First-principles data

Calculations on an isolated titanium adatom on the (111) surface of rhodium subjected to 1.5% tensile biaxial strain with transition-state theory on r²SCAN+rVV10 with PBEsol's prefactor (remark: not checked against measurements; the slab's magnetism may be an artefact) yield an adatom hop rate per path along the easy diffusion direction at 25 °C of 1.2e+07 s⁻¹, an adatom hop rate per path along the easy diffusion direction at 100 °C of 1.5e+08 s⁻¹, an adatom hop rate per path along the easy diffusion direction at 250 °C of 2.5e+09 s⁻¹ and an adatom hop rate per path along the easy diffusion direction at 400 °C of 1.2e+10 s⁻¹. With transition-state theory on PBEsol, we obtain for a single adatom of Co on Cu(111) with one quarter of its top-layer sites taken by Cr (remark: not checked against measurements; the program warned about an electronic state; functionals disagree on its spin; the added element's arrangement is assumed) an adatom hop rate per path along the easy diffusion direction at 25 °C of 3.4e+08 s⁻¹, an adatom hop rate per path along the easy diffusion direction at 100 °C of 1.8e+09 s⁻¹, an adatom hop rate per path along the easy diffusion direction at 250 °C of 1.2e+10 s⁻¹ and an adatom hop rate per path along the easy diffusion direction at 400 °C of 3.3e+10 s⁻¹. With transition-state theory on r²SCAN+rVV10, we obtain for the Ni monomer on monolayer WS2 (remark: this method missed its lab check on barriers) an adatom hop rate per path along the easy diffusion direction at 25 °C of 0.00018 s⁻¹, an adatom hop rate per path along the easy diffusion direction at 100 °C of 0.37 s⁻¹, an adatom hop rate per path along the easy diffusion direction at 250 °C of 2200 s⁻¹ and an adatom hop rate per path along the easy diffusion direction at 400 °C of 280000 s⁻¹.